Simulation summary

vdW-DF3-opt2 run on Ta₂Nb₄Mo₃W₃ (I4/mmm) finished: density of states within about 0.4 eV of the Fermi level = 0.728 states/eV per atom, energy of mixing from TaNb2Mo3 and TaNb2W3 in the P4/mmm structure = 0.201 meV/atom
PET-OMat-S (machine-learned potential) run on HfCuZn₂ (F4̄3m) (remark: without LO-TO splitting) finished: highest zone-center phonon frequency = 188 cm-1